First-principles data

LaBiSe3 (Pnma); r2SCAN; net spin moment 0.00 Bohr magnetons per atom
WSb2O6 (Fmm2); r2SCAN+D4; net spin moment 0.00 Bohr magnetons per atom
NbMo2Be (P42/mmc); r2SCAN+rVV10; net spin moment 0.00 Bohr magnetons per atom
Cs2TiS3 (Cmcm); r2SCAN; net spin moment 0.00 Bohr magnetons per atom
NaH (P63/mmc); rev-vdW-DF2; net spin moment 0.00 Bohr magnetons per atom
CsBeI3 (R3m); r2SCAN; net spin moment 0.00 Bohr magnetons per atom
Si3(BO3)N3 (P63/m); r2SCAN; net spin moment 0.00 Bohr magnetons per atom
Ba2B6O9(OH)4 (P21); r2SCAN; net spin moment 0.00 Bohr magnetons per atom
Ti2Rh (I4/mmm); r2SCAN; net spin moment 0.00 Bohr magnetons per atom
In(TeO3)F (P21/c); r2SCAN+rVV10; net spin moment 0.00 Bohr magnetons per atom
CsLi2Sb (Fm-3m); HSE06; net spin moment 0.00 Bohr magnetons per atom
Cs2S (Fm-3m); r2SCAN+rVV10; net spin moment 0.00 Bohr magnetons per atom
Zr8Ti2Sb7 (P312); r2SCAN; net spin moment 0.00 Bohr magnetons per atom
RbNaZnTe2 (Cccm); r2SCAN+rVV10; net spin moment 0.00 Bohr magnetons per atom
NbS2ICl (P-1); vdW-DF-cx; net spin moment 0.00 Bohr magnetons per atom
LaPtBC (P4/nmm); PBE; net spin moment 0.00 Bohr magnetons per atom
BaMgBiSb (P4/nmm); r2SCAN+rVV10; net spin moment 0.00 Bohr magnetons per atom
ThSiS (I4/mmm); r2SCAN+rVV10; net spin moment 0.00 Bohr magnetons per atom
Lu3In (P63/mmc); r2SCAN (remark: the magnetic order is undecided); net spin moment 0.00 Bohr magnetons per atom
Th2PtGe2 (P63/mmc); r2SCAN; net spin moment 0.00 Bohr magnetons per atom
Ag2ZnCl6 (C222); r2SCAN+rVV10; net spin moment 0.00 Bohr magnetons per atom
Sn(NH3)2Br2 (Fmm2); r2SCAN+rVV10; net spin moment 0.00 Bohr magnetons per atom
Na4BiH (P-6); r2SCAN; net spin moment 0.00 Bohr magnetons per atom
LiHo2In (Fm-3m); r2SCAN (remark: 4f moments left out); net spin moment 0.06 Bohr magnetons per atom